Task: estimate the LDA result for AgCuIn<sub>2</sub>Te<sub>4</sub> (I-42m, tetragonal) (+2% isotropic strain within the (001) plane).
Answer: strain energy 3.719 meV atom⁻¹ and half-trace of the in-plane stress tensor (compression negative) 0.960 GPa

Q: What does PET-MAD-S 1.6 (machine-learned potential) give for Ti4Ga2CN (P-3m1)?
A: The elastic stiffness constant C<sub>44</sub> is 123.7 GPa, the Poisson's ratio (Hill) is 0.180, the polycrystalline P-wave velocity is 7.144 km/s, the polycrystalline transverse sound velocity is 4.464 km/s and the Debye temperature from elastic constants is 617.8 K.